DFT results

formula; space group; case; functional; E_g^dir − E_g (PBEsol-1/2, Se 4p) [eV]
RhIrSe3; R-3; shells: Se 4p; PBEsol-1/2 on Se 4p; 0.16